Computed values

Calculations on Cd dissolved in niobium nitride (P-6m2, #187) (chemical potentials bounded by the elemental phases or spontaneous vacancy formation, competing compounds not considered) with optB86b-vdW on r2SCAN geometries (remark: the same calculation in r2SCAN missed its lab check; a structure wasn't relaxed in its final electronic state) yield an equilibrium activation energy for diffusion by the Nb vacancy mechanism, relative to its most stable site (Nb-rich limit) of 6.18 eV and an activation energy for Nb-vacancy-mediated diffusion at equilibrium under N-rich conditions, referenced to the most stable site of 3.51 eV.